ZnInGaO4 (R3m), V on In's site, ordered model, charge +1, 1 unpaired electron
functional: r²SCAN
distance between V and its nearest O neighbour: 1.88 angstrom
k_stretch(V–O) for the nearest O: 5.5 eV/Å²
d(V–O) for the 2nd–3rd nearest O atoms: 1.98 angstrom
V–O stretching force constant for the 2nd to 3rd nearest O atoms: 2.9 eV/Å²
separation between vanadium and its 4th closest neighboring oxygen atom: 2.02 angstrom
bond-stretching force constant k between V and its 4th closest O atom: 1.1 eV/Å²

clean diamond(100)-(2×1) surface with symmetric dimers, Cl atom (bonded to C of the surface) of reacted BCl3 (split into BCl2 (on C) and Cl (on C)), coverage = 0.99/nm2
functional: HSE06 ΔSCF on r2SCAN+rVV10 geometries
remark: not checked against measurements; other products may be lower
Cl 2p3/2 binding energy shift relative to Cl bonded to B in gas-phase BCl₃: -1.72 eV

amorphous multicomponent oxide with In, Ga and Zn cations in a mole ratio of 2:1:1, Ga atom (bonded to 4 O; 3.95 Å from the defect) at an O vacancy with one H 2.6 Å away (charge -1; as H on metal; the missing O was bonded to 2 In and 2 Zn; the metals nearest to the vacant site are Zn at 1.6 Å, In at 1.9 Å, In at 2.1 Å, Zn at 2.5 Å and Zn at 3.5 Å)
functional: r²SCAN
remark: such values missed their lab check; a learned potential made the glass; metals trap two of the electrons, and in HSE06 such forms are almost never as stable as charge +1
gallium-71 quadrupolar coupling C_Q: 17.6 MHz
quadrupole asymmetry parameter η: 0.86

interstitial H near the interface of SiO2 on the polar faces of Al0.25Ga0.75N, 3.4 Å into the Al0.25Ga0.75N from interface 1, the metal face, (0001), of Al0.25Ga0.75N against SiO2, bonded to 1 N at charge +1, bonded to 2 Al + 1 Ga at charge -1
functional: HSE06
remark: one site in one model; a metastable level; the H stays a proton, with its electrons on the stack's own atoms; its depth differs with its charge; this method missed its lab check
thermodynamic charge transition level ε(+1/0) referenced to the Al₀.₂₅Ga₀.₇₅N valence band maximum: 3.51 eV
trap level (+1/0) below EC of Al₀.₂₅Ga₀.₇₅N: 0.21 eV
Fermi level above the amorphous SiO₂ VBM at which charge states +1 and 0 have equal formation energy: 4.45 eV
trap depth below the conduction band of amorphous SiO₂, +1/0 transition: 3.03 eV
thermodynamic charge transition level ε(0/-1) referenced to the Al₀.₂₅Ga₀.₇₅N valence band maximum: 2.08 eV
trap level (0/-1) below EC of Al₀.₂₅Ga₀.₇₅N: 1.64 eV

HfO₂/GaN(0001) stack, O atom (bonded to 1 Ga at 1.97 Å and 2 Hf at 2.05 to 2.11 Å; 2.3 Å from the defect's centre; 1.0 Å into the amorphous HfO2 from the interface at the Ga face (0001) of GaN) at an O vacancy (charge +2; 2.5 Å into the amorphous HfO2 from the interface at the Ga face (0001) of GaN) in a stack
functional: HSE06 ΔSCF
remark: atoms' shifts narrowly missed their lab check; one small model of the interface
ΔEB(O 1s) referenced to the average line position inside the a-HfO₂ layer without the defect: 0.85 eV

a-In-Zn-O (cation ratio In:Zn = 1:5), Zn atom (bonded to 4 O; to 3 O without the defect; 2.88 Å from the defect) at an O vacancy holding one H (charge -1; as H on metal; the missing O was bonded to 1 In and 3 Zn; nearest metals Zn at 1.7 Å, Zn at 1.9 Å, In at 2.1 Å, Zn at 2.6 Å and Zn at 2.9 Å)
functional: HSE06 on r2SCAN geometries
remark: such values missed their lab check; a learned potential made the glass; it may ionize in a larger cell; metals trap two of the electrons, and in HSE06 such forms are almost never as stable as charge +1
⁶⁷Zn NQCC (C_Q): 14.8 MHz

clean GaAs(110) slab, C atom (bonded to 3 H and N; one of 6 alike) of intact adsorbed SiH(NMe2)3, coverage = 0.74/nm2
functional: PBEsol ΔSCF on r2SCAN+rVV10 geometries
remark: not checked against measurements
EB(C 1s) − EB(C 1s, C bonded to 3 H and N in gas-phase SiH(NMe2)3): 0.00 eV

tetragonal zirconium silicate (I4₁/amd, tetragonal), Pd_{Zr} center
functional: HSE06
remark: less sure for a partly filled d or f shell; the host's gap may be too narrow
(0/−) CTL above the VBM: 1.76 eV
(0/−) CTL below the CBM: 4.70 eV
(−/2−) CTL above the VBM: 2.84 eV
(−/2−) CTL below the CBM: 3.62 eV
(2−/3−) CTL above the VBM: 4.82 eV
(2−/3−) CTL below the CBM: 1.64 eV

amorphous multicomponent oxide with In, Ga and Zn cations in a mole ratio of 1:2:1, metal with a share of the trapped electrons at an O vacancy (charge 0)
functional: r2SCAN ΔSCF
remark: not checked against measurements; a learned potential made the glass; some sites include a lasting rearrangement of the glass
In 3d BE shift vs. the defect-free film's In mean (average of 17 In sites): -0.34 eV
minimum In 3d core-level binding-energy shift over 17 In sites (relative to the In mean in the defect-free film): -0.93 eV
In 3d binding energy minus its mean over In atoms in the defect-free film, highest of 17 sites where the atom in question is In: 0.23 eV
1-standard-deviation spread of the In 3d XPS chemical shift over the 17 sites at which that atom is indium: 0.34 eV
In 3d BE shift vs. the defect-free film's In mean (average of the 3 sites with 3 O as bonded neighbors): -0.23 eV
In 3d BE shift vs. the defect-free film's In mean (average of the 10 sites with 4 O as bonded neighbors): -0.30 eV

gallium nitride, F_{N}-P_{N} pair, charge +1, spin 1/2, about C1 symmetry, nucleus: F with 3 Ga at 1.99 to 2.29 Å, part of the defect, 2.53 Å from the atom with the most spin
functional: PBEsol on HSE06 geometries
remark: this charge is never the stable one
atomic spin population (Voronoi partitioning): 0.104 electrons

hexagonal tantalum nitride (P6̄2m, hexagonal), ε-phase structure
functional: r²SCAN
Bader charge of Ta on the site beside 3 N: 1.28 e
Bader charge of Ta on the site beside 6 N: 1.89 e
Bader charge of N on the site beside 5 Ta: -1.69 e

HfSe₂-supported HfSSe layer (S-Hf-Se bottom to top) in AbC BcA registry, stacking notation starts at the bottom, capitals mark anions, common in-plane lattice imposed on the layers
functional: optB86b-vdW
remark: not checked against measurements
valence-band maximum (VBM) vs. vacuum above the slab: -5.579 eV
CB edge position vs. top vacuum level: -5.298 eV